DFT results

We ran r²SCAN+rVV10 on a 4-atom Ni cluster on bare Ti-terminated TiN(111) (without surface reaction) (remark: this method missed its lab check; the slab's magnetism may be an artefact) and found that its energy of the heaped or upright form less the flat-lying form is 1.82 eV.